{"compound": "NH₄Mo₃S₆·NH₃", "space_group": "P1", "system": "(001) slab", "method": "r²SCAN+rVV10", "surface energy [J/m2]": 0.3}
{"compound": "MnGaAl2", "space_group": "I4/mmm", "system": "(111) surface", "method": "DFT-r2SCAN", "surface energy [J/m2]": 1.0}
{"compound": "BiNbO4", "space_group": "P-1", "system": "(10-1) surface", "method": "DFT-r2SCAN", "surface energy [J/m2]": 0.7}
{"compound": "Mg3In4", "space_group": "Cmmm", "system": "(010) surface", "method": "r²SCAN+rVV10", "surface energy [J/m2]": 0.6}
{"compound": "Sc₄N₃", "space_group": "R-3m", "system": "(0001) slab", "method": "DFT-r2SCAN", "surface energy [J/m2]": 1.7}
{"compound": "ZnBe2O3", "space_group": "I-4m2", "system": "(116) surface", "method": "DFT-r2SCAN", "surface energy [J/m2]": 1.2}
{"compound": "orthorhombic lanthanum yttrium oxide", "space_group": "Pnma", "system": "(121) slab", "method": "r²SCAN+rVV10", "surface energy [J/m2]": 1.3}
{"compound": "TiW₃", "space_group": "Immm", "system": "(103) slab", "method": "DFT-r2SCAN", "surface energy [J/m2]": 3.4}
{"compound": "HgCd₃Te₄", "space_group": "P-43m", "system": "(110) slab", "method": "r²SCAN+rVV10", "surface energy [J/m2]": 0.3}
{"compound": "Mg3SeS2", "space_group": "Immm", "system": "(010) surface", "method": "r²SCAN+rVV10", "surface energy [J/m2]": 0.8}
{"compound": "Ba₂NI", "space_group": "R-3m", "system": "(0001) slab", "method": "r²SCAN+rVV10", "surface energy [J/m2]": 0.5}
{"compound": "Sc6AgPb", "space_group": "P-6m2", "system": "(0001) surface", "method": "DFT-r2SCAN", "surface energy [J/m2]": 1.1}
{"compound": "Ba₃La₂GeS₄", "space_group": "Cm", "system": "(20-1) slab", "method": "DFT-r2SCAN", "surface energy [J/m2]": 0.5}
{"compound": "Hf3TiGe7TcF32", "space_group": "Cm", "system": "(201) surface", "method": "r²SCAN+rVV10", "surface energy [J/m2]": 0.2}
{"compound": "LiSr₄SbS₃", "space_group": "P6₃/mmc", "system": "(11-22) slab", "method": "r²SCAN+rVV10", "surface energy [J/m2]": 0.9}
{"compound": "dysprosium oxide", "space_group": "P-3m1", "system": "(0001) slab", "method": "DFT-r2SCAN", "surface energy [J/m2]": 1.0}
{"compound": "Ga₅As₃S₃", "space_group": "Pmm2", "system": "(312) slab", "method": "r²SCAN+rVV10", "surface energy [J/m2]": 0.8}
{"compound": "thallium(I) orthovanadate", "space_group": "P6₃", "system": "(21-30) slab", "method": "DFT-r2SCAN", "surface energy [J/m2]": 0.2}
{"compound": "Ca₃MoO₆", "space_group": "R-3", "system": "(11-20) slab", "method": "DFT-r2SCAN", "remark": "may be polar", "surface energy [J/m2]": 1.8}
{"compound": "C40 titanium disilicide", "system": "(10-10) slab", "method": "DFT-r2SCAN", "surface energy [J/m2]": 1.9}
{"compound": "Cs₁₂Ag₅BiAuTa₅Te₂₀Se₄", "space_group": "F222", "system": "(001) slab", "method": "DFT-r2SCAN", "surface energy [J/m2]": 0.1}
{"compound": "GeIr₄Te₇", "space_group": "R3", "system": "(10-11) slab", "method": "DFT-r2SCAN", "surface energy [J/m2]": 0.6}
{"compound": "In₂Ga₄SeS₅", "space_group": "Cc", "system": "(027) slab", "method": "r²SCAN+rVV10", "remark": "perhaps lowered by a distortion", "surface energy [J/m2]": 0.7}
{"compound": "Pd₉Ti₁₂Se₈S₁₆", "space_group": "R-3m", "system": "(0001) slab", "method": "DFT-r2SCAN", "surface energy [J/m2]": 0.3}
{"compound": "Li₆InSn₈Br₂₄", "space_group": "C2", "system": "(20-1) slab", "method": "DFT-r2SCAN", "remark": "perhaps lowered by a distortion", "surface energy [J/m2]": 0.1}
{"compound": "BaSrSi₄", "space_group": "Pnma", "system": "(001) slab", "method": "r²SCAN+rVV10", "surface energy [J/m2]": 0.7}
{"compound": "Eu₂Pd₃Ag₁₄", "space_group": "R-3m", "system": "(10-11) slab", "method": "DFT-r2SCAN", "surface energy [J/m2]": 1.0}
{"compound": "Zr₂TeI₂", "space_group": "R3m", "system": "(0001) slab", "method": "r²SCAN+rVV10", "surface energy [J/m2]": 0.1}
{"compound": "GdCuHg7Zn7Se8S8", "space_group": "Cm", "system": "(001) surface", "method": "DFT-r2SCAN", "surface energy [J/m2]": 0.3}
{"compound": "IrSiP", "space_group": "Pmn2₁", "system": "(100) slab", "method": "DFT-r2SCAN", "surface energy [J/m2]": 1.8}
{"compound": "Nd₂GaAlO₆", "space_group": "P2₁/c", "system": "(100) slab", "method": "DFT-r2SCAN", "surface energy [J/m2]": 1.6}
{"compound": "Co2MnGe", "space_group": "Fm-3m", "system": "(210) surface", "method": "DFT-r2SCAN", "surface energy [J/m2]": 2.2}